1. H2S (Pbcm, #57): r2SCAN+D4 crystal density 1.31 g/cm³, energy relative to competing phases -67 meV/atom; vs lab value: H2S (phase not stated): density = 1.217 g/cm³ (78 K)
2. Ba2SeS (R-3m): GGA-PBE crystal density 4.58 g/cm³, energy relative to competing phases 4 meV/atom, cohesive energy E_c 4.46 eV/atom
3. La3PbB (Pm-3m): r²SCAN crystal density 6.89 g/cm³, cohesive energy E_c 4.59 eV/atom, DOS at the Fermi level 0.34 per eV per atom
4. MnLiRbO2 (I-4m2, #119): r²SCAN crystal density 4.03 g/cm³, energy relative to competing phases 35 meV/atom, cohesive energy E_c 4.01 eV/atom
5. Y3Eu3O2N4 (P4/mmm, #123): r²SCAN crystal density 7.32 g/cm³, cohesive energy E_c 5.83 eV/atom, DOS at the Fermi level 0.69 per eV per atom
6. Li2SrTe2 (I4/mmm): GGA-PBE crystal density 4.39 g/cm³, energy relative to competing phases 91 meV/atom, cohesive energy E_c 3.17 eV/atom
7. ordered CuSn0.5Si0.5S2 (P3121, #152): r2SCAN+rVV10 crystal density 4.23 g/cm³, energy relative to competing phases 46 meV/atom, cohesive energy E_c 4.11 eV/atom
8. USeS (P4/nmm, #129): r²SCAN crystal density 8.47 g/cm³, cohesive energy E_c 5.29 eV/atom
9. FeCuTl2Cl6 (P21/c, #14): r2SCAN+U+rVV10 crystal density 5.30 g/cm³, energy relative to competing phases 20 meV/atom
10. BaCuZnAs2 (P4/nmm): r²SCAN crystal density 6.27 g/cm³, energy relative to competing phases 24 meV/atom, cohesive energy E_c 3.34 eV/atom, DOS at the Fermi level 0.28 per eV per atom
11. Co2FeMn (P4/mmm, #123): r²SCAN crystal density 8.22 g/cm³, cohesive energy E_c 4.54 eV/atom, DOS at the Fermi level 0.47 per eV per atom
12. AuKO2 (Cmcm, #63): GGA-PBE crystal density 5.40 g/cm³, cohesive energy E_c 3.37 eV/atom; vs lab value: AuKO2 (Pmmm): density = 7.06 g/cm³ (X-ray powder diffraction)
13. Cr4Be3 (P6/mmm): GGA-PBE crystal density 5.62 g/cm³, cohesive energy E_c 3.99 eV/atom, DOS at the Fermi level 1.15 per eV per atom
14. Pt3Na2S4 (Fmmm, #69): r²SCAN crystal density 6.65 g/cm³, energy relative to competing phases 132 meV/atom, cohesive energy E_c 4.13 eV/atom
15. NiLa9 (P-6m2, #187): GGA-PBE crystal density 6.22 g/cm³, energy relative to competing phases 56 meV/atom, cohesive energy E_c 4.31 eV/atom, DOS at the Fermi level 1.66 per eV per atom
16. Ga4CsAs3Se2 (P-4m2, #115): r²SCAN crystal density 5.15 g/cm³, energy relative to competing phases 37 meV/atom, cohesive energy E_c 3.27 eV/atom
17. SrBr2 (P21/c, #14): r²SCAN crystal density 3.98 g/cm³, energy relative to competing phases -828 meV/atom, cohesive energy E_c 3.90 eV/atom; vs lab value: SrBr2 (P4/n): cohesive energy = 263.6 kcal/mol, or 3.81 eV per atom; SrBr2 (tetragonal, P4/n): density = 4.216 g/cm³ (298 K)
18. PdBa8Te5O24 (R3m, #160): r²SCAN crystal density 6.41 g/cm³, energy relative to competing phases 30 meV/atom, cohesive energy E_c 4.70 eV/atom
19. Mn7O8 (C2, #5): r2SCAN+U crystal density 4.36 g/cm³, energy relative to competing phases 184 meV/atom
20. MnNa2OF4 (Immm, #71): r2SCAN+U crystal density 2.85 g/cm³, energy relative to competing phases 91 meV/atom
21. Mo2FeLiO8 (P-1, #2): r2SCAN+U crystal density 3.97 g/cm³, energy relative to competing phases 0 meV/atom
22. TiNaF5 (P-1, #2): r2SCAN+rVV10 crystal density 2.85 g/cm³, cohesive energy E_c 5.04 eV/atom
23. Lu2Rb3Cl9 (P-3m1, #164): r2SCAN+rVV10 crystal density 3.78 g/cm³, energy relative to competing phases 18 meV/atom, cohesive energy E_c 4.21 eV/atom
24. Cu3MnO5 (P-1): r²SCAN crystal density 5.92 g/cm³, energy relative to competing phases 161 meV/atom, cohesive energy E_c 4.25 eV/atom, DOS at the Fermi level 0.21 per eV per atom
25. V3MgO6 (R3, #146): r²SCAN crystal density 4.60 g/cm³, energy relative to competing phases 19 meV/atom, cohesive energy E_c 6.00 eV/atom, DOS at the Fermi level 0.61 per eV per atom
26. U2Rb2O7 (C2/m, #12): r²SCAN crystal density 6.13 g/cm³, cohesive energy E_c 5.96 eV/atom
27. HfCdLi2S4 (Pmn21, #31): r²SCAN crystal density 3.90 g/cm³, cohesive energy E_c 4.20 eV/atom
28. CrMnGeO6 (Amm2, #38): r2SCAN+U crystal density 5.43 g/cm³, energy relative to competing phases 13 meV/atom, DOS at the Fermi level 0.13 per eV per atom
29. C6P2O5 (C2, #5): r2SCAN+rVV10 crystal density 2.28 g/cm³, energy relative to competing phases 78 meV/atom, cohesive energy E_c 6.29 eV/atom
30. CaEu3Ni4 (P3m1): r²SCAN crystal density 6.02 g/cm³, energy relative to competing phases 5 meV/atom, cohesive energy E_c 3.54 eV/atom, DOS at the Fermi level 0.73 per eV per atom
31. VTaMn2O6 (Pc, #7): r²SCAN crystal density 6.58 g/cm³, energy relative to competing phases 41 meV/atom, cohesive energy E_c 6.13 eV/atom
32. SnPb2F6 (P21, #4): GGA-PBEsol crystal density 7.04 g/cm³